{"compound": "trigonal Ga₄LiMg", "space_group": "P3̄m1, #164", "system": "(0001) facet", "method": "r2SCAN meta-GGA", "adsorption energy of whole H2 in r2SCAN [eV]": -0.10}
{"compound": "inverse perovskite InLu₃N", "system": "(100) facet", "method": "r2SCAN meta-GGA", "adsorption energy of whole H2 in r2SCAN [eV]": -0.23}
{"compound": "tetragonal La₅SbTe₄", "space_group": "I4/mmm, #139", "system": "(001) facet", "method": "r2SCAN meta-GGA", "adsorption energy of whole H2 in r2SCAN [eV]": -0.14}
{"compound": "Ag2HgGeSe4", "space_group": "I-4", "system": "(110) surface", "method": "r2SCAN meta-GGA", "adsorption energy of whole H2 in r2SCAN [eV]": -0.06}
{"compound": "cubic Hf₆In₂N", "space_group": "Fm3̄m, #225", "system": "(111) facet", "method": "r2SCAN meta-GGA", "adsorption energy of whole H2 in r2SCAN [eV]": -0.56}
{"compound": "trigonal Mg₃O₂Sc₉", "space_group": "P3̄m1, #164", "system": "(101̄1) facet", "method": "r2SCAN meta-GGA", "adsorption energy of whole H2 in r2SCAN [eV]": -0.31}
{"compound": "orthorhombic N₃ScZr₂", "space_group": "Immm, #71", "system": "(010) facet", "method": "r2SCAN meta-GGA", "adsorption energy of whole H2 in r2SCAN [eV]": -0.10}
{"compound": "monoclinic N₅TiZr₄", "space_group": "C2/m, #12", "system": "(312̄) facet", "method": "r2SCAN meta-GGA", "adsorption energy of whole H2 in r2SCAN [eV]": -0.14}
{"compound": "tetragonal Hf₅Si₄", "space_group": "P4₁2₁2, #92", "system": "(110) facet", "method": "r2SCAN meta-GGA", "adsorption energy of whole H2 in r2SCAN [eV]": -0.36}
{"compound": "Li2CdSnSe4", "space_group": "Pna21", "system": "(100) surface", "method": "r2SCAN meta-GGA", "adsorption energy of whole H2 in r2SCAN [eV]": -0.10}
{"compound": "monoclinic BCu₃O₅", "space_group": "P2₁/c, #14", "system": "(100) facet", "method": "r2SCAN meta-GGA", "adsorption energy of whole H2 in r2SCAN [eV]": -0.08}
{"compound": "tetragonal AuBaTl₃", "space_group": "I4mm, #107", "system": "(110) facet", "method": "r2SCAN meta-GGA", "adsorption energy of whole H2 in r2SCAN [eV]": -0.08}
{"compound": "cubic BiRhSe", "space_group": "P2₁3, #198", "system": "(100) facet", "method": "r2SCAN meta-GGA", "adsorption energy of whole H2 in r2SCAN [eV]": -0.46}
{"compound": "tetragonal AlGeMn₆", "space_group": "P4/mmm, #123", "system": "(112) facet", "method": "r2SCAN meta-GGA", "adsorption energy of whole H2 in r2SCAN [eV]": -0.08}
{"compound": "rhombohedral Al₂Ba₂Mg₁₅", "space_group": "R3̄m, #166", "system": "(101̄1) facet", "method": "r2SCAN meta-GGA", "adsorption energy of whole H2 in r2SCAN [eV]": -0.07}
{"compound": "Y3Ni13B2", "space_group": "P6/mmm", "system": "(0001) surface", "method": "r2SCAN meta-GGA", "adsorption energy of whole H2 in r2SCAN [eV]": -0.28}
{"compound": "rhombohedral Ga₃Ni₄Si", "space_group": "R3, #146", "system": "(213̄1) facet", "method": "r2SCAN meta-GGA", "adsorption energy of whole H2 in r2SCAN [eV]": -0.48}
{"compound": "Ruddlesden–Popper O₇Sr₃Ti₂", "space_group": "I4/mmm, #139", "system": "(001) facet", "method": "r2SCAN meta-GGA", "adsorption energy of whole H2 in r2SCAN [eV]": -0.08}
{"compound": "monoclinic Gd₂Na₂Sb₂Se₉", "space_group": "C2/m, #12", "system": "(001) facet", "method": "r2SCAN meta-GGA", "adsorption energy of whole H2 in r2SCAN [eV]": -0.09}
{"compound": "Ag2TeS3", "space_group": "Cc", "system": "(010) surface", "method": "r2SCAN meta-GGA", "adsorption energy of whole H2 in r2SCAN [eV]": -0.06}
{"compound": "rhombohedral Sc₄SeTe₂", "space_group": "R3̄m, #166", "system": "(101̄7) facet", "method": "r2SCAN meta-GGA", "adsorption energy of whole H2 in r2SCAN [eV]": -0.16}
{"compound": "tetragonal Be₁₂W", "space_group": "I4/mmm, #139", "system": "(110) facet", "method": "r2SCAN meta-GGA", "adsorption energy of whole H2 in r2SCAN [eV]": -0.26}
{"compound": "monoclinic CdCu₂S₃SiTe", "space_group": "Cm, #8", "system": "(010) facet", "method": "r2SCAN meta-GGA", "adsorption energy of whole H2 in r2SCAN [eV]": -0.07}
{"compound": "orthorhombic Sc₃Se₂Si", "space_group": "Immm, #71", "system": "(010) facet", "method": "r2SCAN meta-GGA", "adsorption energy of whole H2 in r2SCAN [eV]": -0.19}